1. Hg5S2Se2Te [R3m, #160]: PET-OMat-S (machine-learned potential) second-order elastic constant C44 13.47 GPa
2. Cs4MnAs2Cl12 [R-3m, #166], +1.5% axial strain along [1-100] at fixed cross-section: PBEsol maximum local spin moment 4.209 μ_B, elastic strain energy 0.577 meV per atom, uniaxial stress (+ tensile, − compressive) 0.406 GPa
3. TaWS4 [P-3m1, #164]: PBE+D3(BJ) density of states within about 0.4 eV of the Fermi energy 0.315 states/eV per atom
4. Cu2InGaO4 [P-3m1, #164], uniaxial [0001] strain of -1%: PBEsol V/N 12 Å³/atom
5. Sc3C2Cl [P-3m1]: WC conduction-band effective mass 0.31 mₑ
6. MnPtTe2 [Pmma], +2% uniaxial strain along [100]: HSE06 calculated band gap E_g 0.0 eV
7. WSeO6 [P4/mmm, #123], pressure: 3 GPa: PBE V/N 13 Å³/atom
8. RbSrCrO3 [Cmce, #64]: PBE+U V/N 17 Å³/atom
9. SnWS2Se2 [P2/m, #10], pressure: 4 GPa: LDA density of states within about 0.2 eV of the Fermi energy 0.429 states/eV per atom
10. SnGe4Se5 [Cm, #8], -2% (001) biaxial strain: MACE-MPA-0 (machine-learned potential) elastic strain energy 3.305 meV per atom, mean in-plane stress σ_∥ (positive = tensile) -1.023 GPa
11. rock salt HfN [Fm-3m, #225]: SCAN density of states within about 0.2 eV of the Fermi energy 0.292 states/eV per atom, average Fermi velocity 11.33 10⁵ m/s
12. Ag2CuBi [P3m1, #156]: MACE-MPA-0 (machine-learned potential) bulk modulus 61 GPa
13. Ti3Ta3Al2C4 [P-3m1, #164], +1.6% (11-20) biaxial strain: PBE density of states within about 0.4 eV of the Fermi energy 0.301 states/eV per atom, elastic strain energy 7.674 meV per atom, mean in-plane stress σ_∥ (positive = tensile) 6.192 GPa
14. BiMn2VO7 [Cm, #8], -1% (001) biaxial strain: PBE maximum first-shell bond length around manganese 2.182 angstrom, out-of-plane strain normal to (001) 0.730 %
15. LuNi3Al2 [P6/mmm, #191]: PBE maximum local spin moment 0.000 μ_B
16. Na12Hg2CuAgO8 [Amm2, #38]: MACE-MPA-0 (machine-learned potential) formation energy from the elements -1.1 eV per atom
17. TaMo2N3 [P-3m1, #164]: r2SCAN density of states within about 0.4 eV of the Fermi energy 0.405 states/eV per atom
18. Cr2NBr [P3m1, #156]: PBE (remark: doubtful) formation energy from the elements -0.2 eV per atom
19. SiGe9 [Imm2, #44]: SCAN V/N 23 Å³/atom
20. AgCd [Fd-3m, #227]: LDA (remark: without LO-TO splitting) highest phonon wavenumber at q = 0 (without LO–TO splitting) 151 cm⁻¹
21. WSeTe, 2D sheet, strained +1.2% along both in-plane axes: HSE06@PBE calculated band gap E_g 1.6 eV
22. LiHF2 [R-3m, #166]: r2SCANh calculated band gap E_g 10.1 eV
23. Nb3Mo3Co7 [R3m, #160], uniaxial [0001] strain of +1%: PBE density of states within about 0.4 eV of the Fermi energy 1.290 states/eV per atom, elastic strain energy 1.557 meV per atom, uniaxial stress (+ tensile, − compressive) 3.736 GPa
24. Cu2InAlO4 [P-3m1, #164]: LDA calculated smallest valence-to-conduction band gap at the same k-point 1.386 eV
25. YScInN3 [C2/m, #12]: r2SCAN conduction-band effective mass 0.41 mₑ
26. MnCoPt6 [P4mm, #99]: PBE calculated band gap E_g 0.0 eV
27. CaGa2 [Fd-3m, #227]: TPSS density of states within about 0.2 eV of the Fermi energy 0.466 states/eV per atom
28. CdZnTe2 [Cm, #8], +1.5% (001) biaxial strain: GLLB-SC calculated band gap E_g 1.5 eV
29. Ge3Sc2Se3Te3 [C2/m, #12], uniaxial [001] strain of +1.6%: PBE lattice parameter along the a axis 12.71 angstrom, b 5.778 angstrom, c-axis length 8.273 angstrom, crystallographic density D_x 5.297 g/cm3, average nearest-neighbour interatomic distance 2.793 angstrom, distance from scandium to the closest atom in its first coordination shell 2.729 angstrom
30. Hf4Mo2BN [P-3m1, #164], pressure: 4 GPa: PET-OMAD-S (machine-learned potential) V/N 15 Å³/atom
31. In2GeSiO7 [Cm]: PBEsol (remark: doubtful) hole effective mass (harmonic mean over directions) 2.181 mₑ
32. MoC2 [P6222, #180]: PBE density of states within about 0.2 eV of the Fermi energy 0.355 states/eV per atom